{"compound": "Hf2Pd2Au2InAl", "space_group": "P-4m2", "method": "r²SCAN", "quadrupole coupling size (Au) [MHz]": 56.9, "highest NQR line (Au) [MHz]": 29.6}
{"compound": "Sc₃IrGa₂Al₃", "space_group": "#189", "method": "r²SCAN", "quadrupole coupling size (Ir) [MHz]": 183, "highest NQR line (Ir) [MHz]": 91.7}
{"compound": "Ba₂AuZn₃Ga₄", "space_group": "#115", "method": "r²SCAN", "quadrupole coupling size (Au) [MHz]": 67.8, "highest NQR line (Au) [MHz]": 33.9}
{"compound": "HfTaIr2", "space_group": "P4/mmm", "method": "r²SCAN", "quadrupole coupling size (Ta) [MHz]": 470, "highest NQR line (Ta) [MHz]": 101, "field gradient Vzz (Ir) [×10²¹ V/m²]": -5.23, "field gradient's asymmetry (Ir)": 0.00, "quadrupole coupling size (Ir) [MHz]": 103, "highest NQR line (Ir) [MHz]": 51.6}
{"compound": "HfIrGe", "space_group": "Pnma", "method": "r²SCAN", "quadrupole coupling size (Ir) [MHz]": 174, "highest NQR line (Ir) [MHz]": 93.1, "field gradient's asymmetry (Ge)": 0.80}
{"compound": "Pd₃AuBi₈", "space_group": "#148", "method": "r²SCAN+rVV10", "quadrupole coupling size (Au) [MHz]": 7.47, "highest NQR line (Au) [MHz]": 3.74}
{"compound": "Rb₂Hg₂PdBr₈", "space_group": "#12", "method": "r²SCAN+rVV10", "quadrupole coupling size (Hg) [MHz]": 439, "highest NQR line (Hg) [MHz]": 223}
{"compound": "Ba₂Pt₄InGe₃", "space_group": "#115", "method": "r²SCAN", "quadrupole coupling size (In) [MHz]": 10.1, "highest NQR line (In) [MHz]": 1.69}
{"compound": "CsAuO", "space_group": "#139", "method": "r²SCAN+rVV10", "quadrupole coupling size (Au) [MHz]": 602, "highest NQR line (Au) [MHz]": 302}
{"compound": "Li₃Ni₂OsO₆", "space_group": "#12", "method": "r²SCAN+U", "quadrupole coupling size (Os) [MHz]": 79.2, "highest NQR line (Os) [MHz]": 44.5}
{"compound": "Ba3OsN3", "space_group": "P63/m", "method": "r²SCAN", "quadrupole coupling size (Os) [MHz]": 648, "highest NQR line (Os) [MHz]": 324}
{"compound": "SrIr3Ge7", "space_group": "R-3c", "method": "r²SCAN", "quadrupole coupling size (Ir) [MHz]": 137, "highest NQR line (Ir) [MHz]": 73.3}
{"compound": "LaNbGe", "space_group": "I4/mmm", "method": "r²SCAN", "quadrupole coupling size (Nb) [MHz]": 28.0, "highest NQR line (Nb) [MHz]": 4.39}
{"compound": "ScHfAu", "space_group": "#12", "method": "r²SCAN", "quadrupole coupling size (Hf) [MHz]": 1248, "highest NQR line (Hf) [MHz]": 240, "field gradient Vzz (Au) [×10²¹ V/m²]": 7.16, "field gradient's asymmetry (Au)": 0.94, "quadrupole coupling size (Au) [MHz]": 94.7, "highest NQR line (Au) [MHz]": 53.9}
{"compound": "HgRe₂O₈", "space_group": "#147", "method": "r²SCAN+rVV10", "quadrupole coupling size (Re) [MHz]": 166, "highest NQR line (Re) [MHz]": 49.9}
{"compound": "BaIrO5", "space_group": "P-1", "method": "r²SCAN", "quadrupole coupling size (Ir) [MHz]": 132, "highest NQR line (Ir) [MHz]": 69.2}
{"compound": "CuAu₆Zn₈", "space_group": "#148", "method": "r²SCAN", "quadrupole coupling size (Au) [MHz]": 73.9, "highest NQR line (Au) [MHz]": 38.2}
{"compound": "Ru3Ir", "space_group": "P63/mmc", "method": "r²SCAN", "quadrupole coupling size (Ir) [MHz]": 38.9, "highest NQR line (Ir) [MHz]": 19.4}
{"compound": "Ba₆PdAg", "space_group": "#163", "method": "r²SCAN", "quadrupole coupling size (Pd) [MHz]": 4.84, "highest NQR line (Pd) [MHz]": 1.45, "field gradient Vzz (Ag) [×10²¹ V/m²]": 0.88, "field gradient's asymmetry (Ag)": 0.00}
{"compound": "BaMg₉Au₂", "space_group": "#141", "method": "r²SCAN", "quadrupole coupling size (Au) [MHz]": 115, "highest NQR line (Au) [MHz]": 64.0}
{"compound": "EuPaIr₂", "space_group": "#59", "method": "r²SCAN", "quadrupole coupling size (Ir) [MHz]": 801, "highest NQR line (Ir) [MHz]": 401}
{"compound": "Gd₆IrO₁₂", "space_group": "#148", "method": "r²SCAN", "quadrupole coupling size (Ir) [MHz]": 163, "highest NQR line (Ir) [MHz]": 81.3}
{"compound": "Sc₂CoAuGa₄", "space_group": "#38", "method": "r²SCAN", "quadrupole coupling size (Au) [MHz]": 209, "highest NQR line (Au) [MHz]": 108}
{"compound": "CoIrSi", "space_group": "#129", "method": "r²SCAN", "quadrupole coupling size (Ir) [MHz]": 326, "highest NQR line (Ir) [MHz]": 163}